Q: What does r2SCAN+rVV10 give for Ag (single atom) / free-standing pristine 1L 1H-MoS2 (adsorption minimum, periodically repeated 81-atom sheet)?
A: The absolute HOMO level on the vacuum scale, atom side is -4.49 eV and the lowest unoccupied molecular orbital (LUMO) energy with respect to the vacuum on the atom's side of the sheet is -4.21 eV.

Task: estimate the HSE06 on r2SCAN+rVV10 geometries result for an M-phase (P21/c) ZrO2 (-111) film with 4 layers of metal ions and vacuum on both sides (uncovered surfaces) (remark: not checked against measurements).
Answer: surface energy per unit area (mean of both faces) 1.04 J/m², ΔE_tot w.r.t. the bulk P21/c phase 360.5 meV per cation and magnitude of the vacuum-level step across the film 0.00 eV

Task: estimate the harmonic transition-state theory on r2SCAN+rVV10//rev-vdW-DF2 result for the reaction Mo(cyclo[C(CHCH3)CHCHCHCH])* → Mo* + cyclo[C(CHCH3)CHCHCHCH]* on Mo(110) (remark: the same calculation in rev-vdW-DF2 missed its lab check on barriers; the barrier may be far too high, as the path may not begin at the reactant's lowest pose).
Answer: lg(k_fwd/s⁻¹) at 200 °C 7.4, lg(k_fwd/s⁻¹) at 300 °C 8.4, lg(k_fwd/s⁻¹) at 400 °C 9.1 and base-10 logarithm of the per-site reverse rate constant in s⁻¹ at 300 °C and unit coverages 8.1

Q: What does PBEsol + Boltzmann transport give for bare CrB-type HfAl(001) with an atomically flat surface (minimal surface repeat unit) (remark: the same calculation in r2SCAN missed its lab check on pure metals)?
A: The non-specularity 1 − p of electron scattering (0 if specular) is 0.058, the surface-scattering contribution to the resistivity–thickness product per surface, thick-film limit, averaged over current directions is 1.32 μΩ cm nm, the resistivity size-effect coefficient per surface, Δρ × t, thick-film limit, transport along [100] is 0.45 μΩ cm nm, the resistivity size-effect coefficient per surface, Δρ × t, thick-film limit, transport along [010] is 2.19 μΩ cm nm, the pre-relaxation diffuseness 1 - p of electron scattering (0 if perfectly specular) is 0.090 and the resistivity size-effect coefficient per surface, Δρ × t, thick-film limit, diffuse limit (p = 0) is 22.77 μΩ cm nm.

Task: estimate the scalar-relativistic Hartree-Fock result for an isolated pair of neutral Mg and Tc atoms (lowest electronic state found, head-on collision, by centre-of-mass energy) (remark: not checked against measurements).
Answer: distance of closest approach r_0 at E = 3 eV 2.041 Å, distance of closest approach r_0 at E = 10 eV 1.618 Å, distance of closest approach r_0 at E = 30 eV 1.302 Å, distance of closest approach r_0 at E = 100 eV 0.999 Å, distance of closest approach r_0 at E = 300 eV 0.730 Å and distance of closest approach r_0 at E = 1000 eV 0.503 Å

Task: estimate the PBEsol ΔSCF on r2SCAN+rVV10 geometries result for a surface N atom (bonded to H and Si, and to Hf of the adsorbate; level with the adsorbate-free surface's top heavy atom) beside the adsorbed product of the step N-H* + HfCl4 → N-HfCl3* + HCl on Si(100)-(2×1), with one NH2 and one H on each dimer, and every NH2 on the same side of the row (coverage 0.85 per nm²) (remark: its lab check passed, but had no case like this; the product may have lower forms).
Answer: N 1s core ionization energy (relative to the vacuum level of the surface with no adsorbate, calibrated using one experimental peak) 401.34 eV

Q: What does r2SCAN+rVV10 give for wurtzite AlN with Y on 16.7% of the cation sites, with the dopants filling adjacent basal planes in turn (stress-free, Al40Y8N48 cell)?
A: The average Born effective charge of Al perpendicular to the c axis is 2.57 e, the mean Z*_33 of Al (3 ∥ c) is 2.76 e, the average Born effective charge of Y perpendicular to the c axis is 3.36 e, the mean Z*_33 of Y (3 ∥ c) is 2.74 e, the average Born effective charge of N perpendicular to the c axis is -2.70 e and the mean Z*_33 of N (3 ∥ c) is -2.75 e.

Task: estimate the DFT-r2SCAN result for the H_i defect in NbN [P-6m2] (lowest-energy site, H coordinated by 3 Nb and 6 N).
Answer: Bader charge on H -0.43 e and hydrogen atomic volume V from Bader partitioning 3.3 Å3

Q: What does DFT-HSE06 give for Sr4Bi3 [I-43d] (structure optimized with r2SCAN) (remark: without dispersion, so weakly bound layers or chains may lie too far apart)?
A: The resistivity–mean free path product, constant-λ approximation is 40.4 ×10⁻¹⁶ Ω m².

Task: estimate the rev-vdW-DF2 result for EtSH adsorbed on Co(0001), with a full layer of H in fcc hollows (molecular adsorption, coverage 1.19 nm⁻²) (remark: not checked against measurements).
Answer: E_slab+ads − E_slab − E_ads,free -0.35 eV

Task: estimate the r2SCAN+rVV10 result for an M-phase (P21/c) HfO2 (011) film with 8 layers of metal ions and vacuum on both sides (surface oxygen replaced by fluorine (2 F per O), 1 O exchanged per side per 37 Å²) (remark: not checked against measurements; the k-mesh can miss a band edge).
Answer: VBM depth below the mean vacuum level of the two faces 8.27 eV, electron affinity E_vac − E_C (avg. of both sides) 3.63 eV and computed electronic band gap (counting any surface states) 4.64 eV

Task: estimate the rev-vdW-DF2 result for subsurface interstitial O under the Ni/Si-terminated NiSi(111) surface (axes b < a < c, the most weakly bound atom of an adsorbed layer of 10.4 O atoms/nm² (8 per cell), with the others left on the surface, most stable site 2.15 to 4.3 Å deep) (remark: this method missed its lab check on pure metals; the layer reconstructs the surface, and other reconstructions may be lower).
Answer: relative energy vs. surface O 2.43 eV

Task: estimate the PBEsol (partly with r2SCAN force constants) + T-matrix and Boltzmann transport result for Ge on Zn's site in wurtzite ZnO [P63mc] (charge +2, no free-carrier scattering, 1e20 defects/cm³, averaged over directions) (remark: the same calculation in r2SCAN missed its lab check on dopants that give free carriers).
Answer: κ_L (300 K, defect mass perturbation only) 46.2 W/(m K)

Q: What does r2SCAN-D4//ωB97X-D3(BJ) give for O atom loss from gaseous TeO(OH)2 to form Te(OH)2 (remark: not checked against measurements)?
A: The bond dissociation energy D_0 is 4.33 eV.

Task: estimate the harmonic transition-state theory on r2SCAN+rVV10//rev-vdW-DF2 result for the reaction CH3C(CH2)(CH3)NH2* → CH3C(CH)(CH3)NH2* + H* on Ni(111) (remark: the same calculation in rev-vdW-DF2 missed its lab check on barriers).
Answer: lg(k_fwd/s⁻¹) at 200 °C 9.1, lg(k_fwd/s⁻¹) at 300 °C 9.9, lg(k_fwd/s⁻¹) at 400 °C 10.4 and base-10 logarithm of the per-site reverse rate constant in s⁻¹ at 300 °C and unit coverages 7.0

Task: estimate the DFT-PBEsol result for LaPdHg [P-62m] (r2SCAN structure).
Answer: product of bulk resistivity and electron mean free path for current along a, with constant mean free path 21.8 ×10⁻¹⁶ Ω m², (ρ₀λ)_c, constant mean free path 12.0 ×10⁻¹⁶ Ω m² and resistivity scaling figure of merit ρλ (constant-λ approximation, from orientation-averaged σ) 17.1 ×10⁻¹⁶ Ω m²